Simulation summary

With r2SCAN+rVV10, we obtain for the band of the antisymmetric deformation of CH3 bonded to Si (6 modes per cell) at the reacting site before the step O-SiMe3* + MgCp2 → O-Mg(C5H5)* + Si(C5H5)Me3 (earlier: SiMe3(NMe2) binds at O-H and loses NMe2 as HNMe2) on α-cristobalite SiO2(101) with a single-silanol density of 4.9 nm⁻² (supercell cross-section 1.6 nm²) (remark: such values missed their lab check in r2SCAN+rVV10) a harmonic wavenumber of the band's lowest mode of 1434 cm-1, a harmonic wavenumber of the band's highest mode of 1465 cm-1, a harmonic wavenumber (as seen by a field normal to the surface) of 1460 cm-1 and a harmonic wavenumber (as seen by a field parallel to the surface) of 1449 cm-1. Calculations on the gas-phase protonolysis TS for WO(OH)Cl3 + H2O → WO(OH)2Cl2 + HCl (on the singlet potential energy surface) with ωB97X-D3(BJ) yield a magnitude of the imaginary frequency of 581 cm-1 and a total Hirshfeld charge on the first reactant's atoms of -0.03 e. With r2SCAN on r2SCAN+rVV10 geometries, we obtain for an F atom (bonded to B; one of 2 alike) of intact adsorbed BF3 on HfO2(-111) (monoclinic, fluorinated, F coverage 18.3 nm⁻²) (areal coverage of 0.76 per square nanometer) (remark: the surface is metastable, as it has a lower form; a bond of the surface opens) a Bader charge of F (ground state) of -0.82 e, a Bader charge of F (with the core hole, counting its charge) of 0.02 e, an adsorbate's gain of Bader electrons with the core hole (which overstates the charge transfer) of 0.10 and a range of the initial-state F 1s shifts over the like atoms (highest less lowest) of 0.06 eV. Calculations on the reaction In* + 3 F* + 3 iPrOH(g) → In vacancy + In(OiPr)3(g) + 3 HF(g) at a top In atom (originally bonded to 6 F) on InF3(01-12) (1.17 nm^2 surface supercell) with rev-vdW-DF2//r2SCAN+rVV10 (remark: r2SCAN+rVV10 missed its lab check on which materials etch) yield an overall reaction energy per atom removed of 4.99 eV. Calculations on an O atom (bonded to 1 In and 2 Ga; 3.48 Å from the defect) at an O vacancy (charge +2; the missing O was bonded to 2 Ga and 1 Zn; nearest metals Ga at 2.0 Å, Ga at 2.3 Å, Ga at 2.6 Å, Zn at 2.7 Å and In at 3.4 Å) in amorphous In-Ga-Zn oxide (In:Ga:Zn = 1:4:1) with HSE06 on r2SCAN geometries (remark: such values missed their lab check; a learned potential made the glass; includes a lasting rearrangement of the glass) yield a quadrupole coupling C_Q of ¹⁷O of 5.70 MHz. With rev-vdW-DF2, we obtain for the dissociation of Zn(C2H5)2* into Zn(C2H5)* and C2H5* on the Rh(111) surface precovered with C2H5 at 5.0 nm⁻² (cell cross-section 1.01 nm^2) (remark: this method missed its lab check on clean surfaces' barriers; an adsorbed state may be short-lived; only a state on top of the layer, and a chemisorbed one may have been missed; the saddle has no imaginary mode on a rigid slab; getting through the layer probably has a higher barrier; the saddle is mainly another motion than the bond's breaking) an activation barrier from the adsorbed reactant of 0.15 eV. With rev-vdW-DF2//r2SCAN+rVV10, we obtain for partially Cl-substituted Ge(110):H (one H per top Ge atom, 2.2 H nm⁻² exchanged for Cl) (1.36 nm^2 surface supercell) (remark: r2SCAN+rVV10 missed its lab check on level shifts) a shift of the vacuum level from the unmodified surface (against the potential deep in the slab) of 0.65 eV. Calculations on a Mg(Si)-Be(Si) pair in 4H-carborundum in P6_3mc (4H polytype, charge -2, on the Si site with 4 C at 1.88 to 1.89 Å, atom: Be with 4 C at 1.77 to 2.11 Å, part of the defect) with r2SCAN (remark: the ground state's spin is unsure) yield a Bader charge of Be (ground state) of 1.63 e. With transition-state theory on r2SCAN+rVV10, we obtain for the reaction Si-O + HCl → Si-Cl + H-O of one molecule with one Si-O bond in amorphous Si4O5N2 (at one 1.63 Å bond picked for a low transition state, with the attacked Si bonded to 3 O and 1 N, and the leaving O to 2 Si at an angle of 131° to the bond) (remark: not checked against measurements; a learned potential made the glass; rough, as the saddle's unstable mode wasn't resolved; the attacked bond doesn't fully break; no tunnelling or back reaction) a log10 of the prefactor in s⁻¹ (including the zero-point term, 900 °C) of 11.4. Calculations on gaseous S(OtBu)2⁺ (doublet, cation of: bis(tert-butoxo)sulfur) with ωB97X-D3(BJ) yield a zero-point energy of 6.918 eV. With r2SCAN+rVV10, we obtain for the band of the skeletal bend at N bonded to two C and Hf (mixed with the symmetric N-C stretch of CH2 bonded to C and N; rock of CH3 bonded to C; the highest in wavenumber of 3 such; one mode per cell) at the reacting site after the step Si-H* + Hf(NEt2)4 → Si-Hf(NEt2)3* + HNEt2 on H/Si(100)-(2×1) at 1 ML coverage (one H on each dimerized Si) (supercell cross-section 1.2 nm²) (remark: the product may have lower forms) a harmonic wavenumber of 569 cm-1 and a harmonic wavenumber with D in place of H of 500 cm-1. Calculations on a surface Al atom (bonded to 6 Al, and to F of the adsorbate; 0.4 Å above the adsorbate-free surface's top heavy atom; one of 2 alike) beside reacted F2 (split into 2 × F (on Al)) on bare Al(111) slab (areal coverage of 0.91 per square nanometer) with r2SCAN ΔSCF on r2SCAN+rVV10 geometries (remark: its lab check passed, but had no case like this; other products may be lower) yield a core-level Al 2p3/2 binding energy (from the Fermi level, calibrated to one measured line) of 72.91 eV, a core-level Al 2p3/2 binding-energy shift (relative to the substrate's own line) of 0.26 eV, an initial-state part of the Al 2p3/2 shift (relative to the substrate's own line) of -0.01 eV and a final-state (screening) part of the Al 2p3/2 shift (relative to the substrate's own line) of 0.27 eV. Calculations on N on P's site next to a vacancy of In in zinc-blende InP in F-43m (charge -2, spin 1/2, about Cs symmetry, nucleus: P with 4 In at 2.56 to 2.58 Å, 4.04 Å from the atom with the most spin) with HSE06 yield a net spin on the atom (in its Voronoi cell) of 0.038 electrons, a net s spin on the atom (in its PAW sphere) of 0.002 electrons and a net p spin on the atom (in its PAW sphere) of 0.022 electrons. Calculations on S on Hf's site at the I2 stacking fault on (0001) in Hf in P63/mmc with RPBE on r2SCAN geometries (remark: not checked against measurements; the defect leaves one of the sites that were tried; a lower structure may be missing) yield a segregation energy (on the site nearest the fault plane, negative if bound) of -0.993 eV. With HSE06, we obtain for interstitial O in HfZrO4 in Pc (net spin 1 μB at charge +1 and 0 μB at charge 0) (remark: one charge is never the lowest (negative U); the host also self-traps holes; such energies were too low in their lab check) a vertical photoionization energy (hole release from charge +1) of 2.15 eV. Calculations on an ordered monolayer of C6H6O (R-OH → RO* + ½ H2, R = phenyl) on adsorbate-free Au(111) surface (coverage 3.92 molecules nm⁻², 2 per surface cell) with rev-vdW-DF2 (remark: without the herringbone reconstruction) yield a mean number of bonds to the surface of 1.5 per molecule, a mean bond length from the molecule's O to the surface's Au of 2.24 Å and a bond length from the molecule's C to the surface's Au of 2.44 Å.